{"compound": "strontium sulfate", "space_group": "#14", "method": "r2SCAN", "effective mass of electrons along the crystallographic b axis [m_e]": 0.48, "conduction-band effective mass at 15° from the a axis [m_e]": 0.49, "me* at 15° from the ab-plane normal [m_e]": 0.51}
{"compound": "Y₃In₃PaSe₈", "space_group": "#166", "method": "r²SCAN+rVV10", "in-plane (ab) electron effective mass [m_e]": 4.8, "conduction-band effective mass along c [m_e]": 3.5}
{"compound": "C10H10Br2Cl6N2Sn", "space_group": "P21/c", "method": "r²SCAN+rVV10", "me* at 4° from the ab-plane normal [m_e]": 1.4, "conduction-band effective mass at 4° from the a axis [m_e]": 2.6, "effective mass of electrons along the crystallographic b axis [m_e]": 4.6}
{"compound": "CaPdF5", "space_group": "Immm", "method": "r2SCAN", "effective mass of electrons along the crystallographic b axis [m_e]": 0.95, "conduction-band effective mass along c [m_e]": 3.9, "electron effective mass along [100] [m_e]": 8.3}
{"compound": "NaNbO₂", "space_group": "#194", "method": "r2SCAN", "in-plane (ab) electron effective mass [m_e]": 1.8, "conduction-band effective mass along c [m_e]": 1.2}
{"compound": "TeSO₅", "space_group": "#2", "method": "r²SCAN+rVV10", "electron effective mass at 13° from the normal to the ac plane [m_e]": 4.0, "conduction-band effective mass at 13° from the a axis [m_e]": 8.1, "me* at 13° from the ab-plane normal [m_e]": 12}
{"compound": "Ba4Mn3O7(BO3)", "space_group": "Amm2", "method": "r²SCAN+U", "conduction-band effective mass along c [m_e]": 0.43, "electron effective mass along [100] [m_e]": 0.51}
{"compound": "KCaPSe₄", "space_group": "#11", "method": "r²SCAN+rVV10", "effective mass of electrons along the crystallographic b axis [m_e]": 0.46, "conduction-band effective mass along c [m_e]": 0.86, "conduction-band effective mass along the bc-plane normal [m_e]": 1.1}
{"compound": "Zn5Se4S", "space_group": "P3m1", "method": "r2SCAN", "in-plane (ab) electron effective mass [m_e]": 0.16, "conduction-band effective mass along c [m_e]": 0.15}
{"compound": "LaAgTiO₄", "space_group": "#129", "method": "r2SCAN", "in-plane (ab) electron effective mass [m_e]": 0.65, "conduction-band effective mass along c [m_e]": 1.7}
{"compound": "Sn₂As₂Te₅", "space_group": "#164", "method": "r²SCAN+rVV10", "in-plane (ab) electron effective mass [m_e]": 0.083, "conduction-band effective mass along c [m_e]": 0.42}
{"compound": "Mg₃Fe₂O₅", "space_group": "#2", "method": "r²SCAN+U", "electron effective mass me* at 14° to [11̄1̄] [m_e]": 0.38, "electron effective mass me* at 8° to [11̄1] [m_e]": 0.40, "conduction-band effective mass at 31° from the a axis [m_e]": 0.44}
{"compound": "CsLiPaTe₃", "space_group": "#11", "method": "r²SCAN+rVV10", "effective mass of electrons along the crystallographic b axis [m_e]": 9.7}
{"compound": "RbSn₂(PO₄)₃", "space_group": "#148", "method": "r2SCAN", "in-plane (ab) electron effective mass [m_e]": 0.55, "conduction-band effective mass along c [m_e]": 0.50}
{"compound": "Al2O3", "space_group": "P21/c", "method": "r2SCAN", "me* at 15° from the ab-plane normal [m_e]": 0.40, "electron effective mass perpendicular to that direction [m_e]": 0.41}
{"compound": "Rb₂ZrBr₄Cl₂", "space_group": "#139", "method": "r²SCAN+rVV10", "in-plane (ab) electron effective mass [m_e]": 1.1}
{"compound": "ZnVTeO6", "space_group": "C2/c", "method": "r2SCAN", "electron effective mass along [100] [m_e]": 1.1, "effective mass of electrons along the crystallographic b axis [m_e]": 7.3, "electron effective mass perpendicular to the ab plane [m_e]": 43}
{"compound": "TlMo₂O₂Cl₇", "space_group": "#2", "method": "r²SCAN+U+rVV10", "electron effective mass me* at 7° from c [m_e]": 17}
{"compound": "C₄H₂N₄S₄", "space_group": "#15", "method": "r²SCAN+rVV10", "conduction-band effective mass at 2° from the a axis [m_e]": 2.1, "effective mass of electrons along the crystallographic b axis [m_e]": 10, "me* at 2° from the ab-plane normal [m_e]": 22}
{"compound": "ordered K₁.₅Na₀.₅CuP", "space_group": "#6", "method": "r2SCAN", "effective mass of electrons along the crystallographic b axis [m_e]": 0.18, "electron effective mass me* at 10° to [101̄] [m_e]": 0.80, "electron effective mass me* at 12° to [101] [m_e]": 1.1}
{"compound": "palladium dioxide", "space_group": "#166", "method": "r²SCAN+rVV10", "in-plane (ab) electron effective mass [m_e]": 1.0, "conduction-band effective mass along c [m_e]": 1.5}
{"compound": "C₁₁H₇NO₂", "space_group": "#2", "method": "r²SCAN+rVV10", "[11̄0]-direction electron mass [m_e]": 5.5, "electron effective mass me* at 7° from c [m_e]": 9.1, "electron effective mass me* at 14° to [110] [m_e]": 33}
{"compound": "Cs₂Pm₂PuS₆", "space_group": "#12", "method": "r²SCAN+rVV10", "electron effective mass along [100] [m_e]": 25}
{"compound": "(NH₃)₂·H₂O", "space_group": "#14", "method": "r²SCAN+rVV10", "effective mass of electrons along the crystallographic b axis [m_e]": 0.48, "electron effective mass perpendicular to that direction [m_e]": 0.52}